Task: estimate the r2SCAN result for HfAl8 in #139.
Answer: DOS at the Fermi level (SOC included) 0.48 per eV per atom and cohesive energy with SOC 3.96 eV/atom

Q: What does r2SCAN give for MnRhPtGa in #119?
A: The DOS at the Fermi level (SOC included) is 0.16 per eV per atom.

Task: estimate the r2SCAN result for Pb2CuPuS5 in Cmc21.
Answer: DOS at the Fermi level (SOC included) 0.37 per eV per atom

Q: What does r2SCAN give for Mg4In7Sn in P-1?
A: The DOS at the Fermi level (SOC included) is 0.38 per eV per atom.

Task: estimate the r²SCAN+rVV10 result for K2CePaSe4 in #10.
Answer: DOS at the Fermi level (SOC included) 0.44 per eV per atom

Q: What does r2SCAN give for La8PtZn2 in #12?
A: The DOS at the Fermi level (SOC included) is 0.96 per eV per atom and the cohesive energy with SOC is 3.88 eV/atom.

Task: estimate the r2SCAN result for VCr3Ir4 in I4/mmm.
Answer: DOS at the Fermi level (SOC included) 0.80 per eV per atom and cohesive energy with SOC 5.41 eV/atom

Task: estimate the r2SCAN result for Ba2PdAuAl4 in #38.
Answer: DOS at the Fermi level (SOC included) 0.50 per eV per atom

Task: estimate the r2SCAN result for Mg4PdPtGe2 in #187.
Answer: DOS at the Fermi level (SOC included) 0.21 per eV per atom

Task: estimate the r2SCAN result for Sc6GeTe3S2 in C2/m.
Answer: DOS at the Fermi level (SOC included) 0.49 per eV per atom

Q: What does r2SCAN give for Ca2MnIr3Ge4 in #115?
A: The DOS at the Fermi level (SOC included) is 0.52 per eV per atom.

Q: What does r²SCAN+rVV10 give for La2SbSe in #166?
A: The DOS at the Fermi level (SOC included) is 0.43 per eV per atom.

Q: What does r2SCAN give for Co3Ni6Pt in #11?
A: The DOS at the Fermi level (SOC included) is 1.04 per eV per atom and the cohesive energy with SOC is 4.64 eV/atom.

Task: estimate the r2SCAN result for Sc8Ge3Te4Se in #166.
Answer: DOS at the Fermi level (SOC included) 0.32 per eV per atom

Q: What does r2SCAN give for Li2Pt3Sb2 in #160?
A: The DOS at the Fermi level (SOC included) is 0.45 per eV per atom.

Q: What does r2SCAN give for Au3Ga in #140?
A: The DOS at the Fermi level (SOC included) is 0.30 per eV per atom.

Task: estimate the r²SCAN+rVV10 result for Y6Sb3AsSe2 in #12.
Answer: DOS at the Fermi level (SOC included) 0.28 per eV per atom

Task: estimate the r2SCAN result for YRhPtSi2 in P4/nmm.
Answer: DOS at the Fermi level (SOC included) 0.30 per eV per atom and cohesive energy with SOC 5.96 eV/atom

Task: estimate the r2SCAN result for WMo2Cr in #216.
Answer: DOS at the Fermi level (SOC included) 0.40 per eV per atom

Task: estimate the r2SCAN result for Ir5Sn6Bi in #107.
Answer: DOS at the Fermi level (SOC included) 0.11 per eV per atom

Q: What does r2SCAN give for YAu in Cmcm?
A: The DOS at the Fermi level (SOC included) is 0.68 per eV per atom.

Task: estimate the r2SCAN result for Pd3In2Sb2 in P21/c.
Answer: DOS at the Fermi level (SOC included) 0.32 per eV per atom

Task: estimate the r2SCAN result for Ta3Mn8Si in #156.
Answer: DOS at the Fermi level (SOC included) 0.70 per eV per atom and cohesive energy with SOC 4.47 eV/atom

Task: estimate the r2SCAN result for RbV2TeO8 in #147.
Answer: DOS at the Fermi level (SOC included) 0.34 per eV per atom